Simulation summary

[r2SCAN+rVV10] bare Ru(0001), band of the skeletal bend at CH bonded to two C and Ru (the lower in wavenumber of 2 such; one mode per cell) at the reacting site before the step C5H5* → C5H4* + H* (earlier: Cp is adsorbed alone), 1.0 nm² cell (remark: not checked against measurements): infrared intensity (per cell, field normal to the surface) = 0.0 km/mol
[PBEsol] uncovered (111) face of iridium, band of the skeletal bend at N bonded to two C and two Ir (mixed with the skeletal bend at Ir bonded to 9 Ir and N; the 3rd highest in wavenumber of 3 such; one mode per cell) at the reacting site after the step Ti(NMe2)4 → Ti(NMe2)3* + NMe2*, 1.0 nm² cell (remark: not checked against measurements; the product may have lower forms): infrared intensity (per cell, field normal to the surface) = 0.0 km/mol
[PBEsol] hydroxylated (-111) surface of monoclinic HfO2 with 2.3 terminal OH/nm² and 2.3 bridging OH/nm², band of the torsion of OH bonded to Hf (mixed with the Hf-O stretch of OH bonded to Hf; 3 modes per cell), 1.3 nm² cell (remark: not checked against measurements): infrared intensity (per cell, field normal to the surface) = 150 km/mol
[PBEsol] bare Mo(110), band of the torsion of CH3 bonded to three Mo (one mode per cell) at the reacting site after the step Pt(MeCp)Me3 → Pt(MeCp)Me2* + Me*, 1.1 nm² cell (remark: not checked against measurements; other bonds also changed, which the equation doesn't show; the product may have lower forms): infrared intensity (per cell, field normal to the surface) = 0.0 km/mol
[PBEsol] amorphous SiO2 with a surface OH density of 4.1 nm⁻², band of the symmetric C-H stretch of CH3 bonded to C (one mode per cell) at the reacting site after the step O-H* + O-Si(nPr)Cl2* → (O)2Si(nPr)Cl* + HCl (earlier: Si(nPr)Cl3 binds at O-H and loses Cl as HCl), 1.5 nm² cell (remark: not checked against measurements; one small patch, and a learned potential made the glass; the product may have lower forms): infrared intensity (per cell, field normal to the surface) = 6.0 km/mol
[rev-vdW-DF2] bare Rh(111), band of the antisymmetric N-C stretch of CH3 bonded to N (mixed with the rock of CH3 bonded to N; the lower in wavenumber of 2 such; one mode per cell) at the reacting site after the step SiMe3(NMe2) → SiMe3* + NMe2*, 1.0 nm² cell (remark: not checked against measurements; the product may have lower forms): infrared intensity (per cell, field normal to the surface) = 0.0 km/mol
[PBEsol] amorphous InGaZnO4 with a surface OH density of 6.9 nm⁻², band of the bend of OH bonded to Hf and In (the lower in wavenumber of 2 such; one mode per cell) at the reacting site before the step O-HfCl3* + H2O → O-HfCl2(OH)* + HCl (earlier: HfCl4 binds at O-H and loses Cl as HCl), 1.2 nm² cell (remark: not checked against measurements; one small patch, and a learned potential made the glass; other bonds also changed, which the equation doesn't show): infrared intensity (per cell, field normal to the surface) = 57 km/mol
[PBEsol] In0.5Ga0.5P(001)(2×2)-H, band of the P-H stretch of PH bonded to Ga, In and P (one mode per cell) at the reacting site before the step Zn(CH3)2(g) + H* → ZnCH3* + CH4(g) (at a surface P atom; with one H on each dimer), 1.3 nm² cell (remark: not checked against measurements): infrared intensity (per cell, field normal to the surface) = 1.4 km/mol
[PBEsol] (2×1)-reconstructed Si(100) surface with each dimer atom capped by a single H, band of the B-H stretch of BH bonded to B and Si (one mode per cell) at the reacting site after the step Si-H* + B2H6 → Si-B2H5* + H2, 1.2 nm² cell (remark: not checked against measurements; the product may have lower forms; rough, from few k-points): infrared intensity (per cell, summed over both in-plane directions) = 14 km/mol
[rev-vdW-DF2] pristine GaN(10-10), band of the antisymmetric deformation of CH3 bonded to N (mixed with the umbrella of CH3 bonded to N; 17 modes per cell) at the reacting site after the step Hf(NMe2)4 → Hf(NMe2)3* + NMe2*, 1.0 nm² cell (remark: not checked against measurements; the product may have lower forms): infrared intensity (per cell, field normal to the surface) = 18 km/mol
[PBEsol] (0001)-oriented α-Al2O3 with a hydroxylated surface (15.3 bridging OH sites/nm²), band of the symmetric Ru-C stretch of CH bonded to two C and Ru (one mode per cell) at the reacting site after the step O-H* + Ru(EtCp)2 → O-Ru(EtCp)* + EtCpH, 1.4 nm² cell (remark: not checked against measurements; the product may have lower forms; less sure, as it couples to atoms that were held): infrared intensity (per cell, field normal to the surface) = 2.3 km/mol
[r2SCAN+rVV10] β-Si3N4(0001) with 6.0 NH2 and 6.0 NH per nm², band of the wag of NH2 bonded to two Si (one mode per cell) at the reacting site before the step N-MoF5* + NH3 → N-MoF4(NH2)* + HF (earlier: MoF6 binds at N-H and loses F as HF; one surface proton had also moved), 1.5 nm² cell (remark: not checked against measurements): infrared intensity (per cell, field normal to the surface) = 20 km/mol